{"compound": "c-SrTiO3:Si (Pm-3m) with Si_Ti on 12.5% of Ti sites, 2.1×10²¹ cm⁻³", "system": "neutral dopants in a periodic supercell, undoped r2SCAN lattice parameters, without SOC", "method": "LAK on r2SCAN geometries", "remark": "the same calculation in HSE06 missed its lab check", "theoretical doping-induced change in the separation of the host-like conduction and valence band edges [eV]": -0.077}